## ordered Sn0.75Ge0.25O in P2/c
DFT-PBEsol results
density: 6.077 g/cm³
mean distance to the nearest neighbour: 2.073 Å
lattice constant a: 6.524 Å
lattice constant b: 6.886 Å
lattice constant c: 5.995 Å
β of the conventional cell: 90.45 °

## Np (neptunium) in Im-3m
DFT-PBEsol results
density: 23.32 g/cm³
mean distance to the nearest neighbour: 2.799 Å
lattice constant a: 3.232 Å
shortest distance from Np to another atom: 2.799 Å
measured: Np (Pnma): density = 20.45 g/cm³ (298 K)

## HAlS2 in Pmn21
r2SCAN+D3(BJ) results
density: 2.390 g/cm³
mean distance to the nearest neighbour: 1.872 Å
lattice constant a: 3.450 Å
lattice constant b: 7.674 Å
lattice constant c: 4.834 Å
mean distance from the Al site to its 6 nearest neighbours: 2.411 Å

## PuFe2Si2 in I4/mmm
DFT-PBEsol results
remark: not the ground state
density: 9.507 g/cm³
mean distance to the nearest neighbour: 2.403 Å
lattice constant a: 3.902 Å
lattice constant c: 9.452 Å
mean distance from the Fe site to its 4 nearest neighbours: 2.247 Å

## Na3Nb2S11 in C2/c
DFT-PBEsol results
density: 2.661 g/cm³
mean distance to the nearest neighbour: 2.274 Å
lattice constant a: 33.74 Å
lattice constant b: 7.723 Å
lattice constant c: 12.00 Å
β of the conventional cell: 104.2 °

## Sr2Pd2GeSi in P4mm
DFT (r2SCAN) results
density: 5.796 g/cm³
mean distance to the nearest neighbour: 2.752 Å
lattice constant a: 4.433 Å
lattice constant c: 7.125 Å
mean distance from the Pd site to its 4 nearest neighbours: 2.547 Å

## Ag2IrI6 in R-3
r2SCAN+D3(BJ) results
density: 6.733 g/cm³
mean distance to the nearest neighbour: 2.744 Å
lattice constant a: 7.236 Å
lattice constant c: 19.08 Å
mean distance from the I site to its first shell of neighbours: 2.678 Å

## K2TaCl6 in Fm-3m, -1% biaxial strain in the (110) plane
DFT (r2SCAN) results
density: 3.301 g/cm³
mean distance to the nearest neighbour: 2.634 Å
shortest distance from K to its first shell of neighbours: 3.455 Å
longest distance from K to its first shell of neighbours: 3.516 Å
strain normal to the (110) plane: 0.749 %
measured: unstrained K2TaCl6 (phase not stated): density = 3.017 g/cm³

## Mg2CuGaSe4 in C2
hybrid DFT (HSE06) results
density: 4.271 g/cm³
mean distance to the nearest neighbour: 2.466 Å

## In6AlAs2P5 in Cm
DFT (r2SCAN) results
density: 4.724 g/cm³
mean distance to the nearest neighbour: 2.521 Å
lattice constant a: 13.84 Å
lattice constant b: 4.166 Å
lattice constant c: 12.51 Å
β of the conventional cell: 95.72 °

## Y4Pb5Ge in C2/m
DFT (r2SCAN) results
density: 8.589 g/cm³
mean distance to the nearest neighbour: 3.024 Å
lattice constant a: 8.831 Å
lattice constant b: 8.867 Å
lattice constant c: 8.124 Å
β of the conventional cell: 117.1 °

## GeSSe in Ima2
r2SCAN+D3(BJ) results
density: 3.657 g/cm³
mean distance to the nearest neighbour: 2.277 Å
lattice constant a: 5.985 Å
lattice constant b: 9.168 Å
lattice constant c: 6.079 Å
mean distance from the Ge site to its 4 nearest neighbours: 2.298 Å
measured: GeSSe (α): density = 4 g/cm³